## SrPb$_2$Te$_3$ (C2/m)
HSE06 hybrid DFT results
computed E$_{gap}$: 1.7 eV

## barium manganese tetrafluoride (Cmc2$_1$), (010) face, 22.6 Å slab
HSEsol results
remark: not the ground state
computed E$_{gap}$: 4.2 eV

## Ti$_3$S (Cmcm)
HSE12 results
computed E$_{gap}$: 0.0 eV
measured: Ti3S (phase not stated): band gap = 0 eV (metallic, no gap)

## Zr2Pt2AlBi (I-42d)
HSE06 hybrid DFT results
computed E$_{gap}$: 1.3 eV

## Mg$_2$Pb$_3$S$_4$Se (R-3m), (11-20) face, 8.0 Å slab
vdW-DF-cx results
remark: doubtful: the cells may differ in a second way, such as a distortion that only some of them made, so their differences needn't come from the stated change
computed E$_{gap}$: 1.8 eV

## TaWMo2 (Imm2), (010) surface, 9.0 Å film
DFT (PBEsol) results
computed E$_{gap}$: 0.0 eV

## La$_2$Rh$_2$In (P4/mbm), (100) face, 3.8 Å slab
MS-B86bl results
computed E$_{gap}$: 0.0 eV

## PtSbAs (P2$_1$/c)
HISS results
computed E$_{gap}$: 0.0 eV